Computed values

Crystal & Symmetry & System & Functional & Highest power factor over relaxation time (with a coefficient of at least 100 microvolt per K, 300 K) [×10¹⁰ W/(m K² s)] & Highest power factor over relaxation time (with a coefficient of at least 100 microvolt per K, 600 K) [×10¹⁰ W/(m K² s)] \\
\hline
ZrMg2O4 & No. 12 & conduction electrons & HSE06 with spin–orbit coupling & 4.3 & 16 \\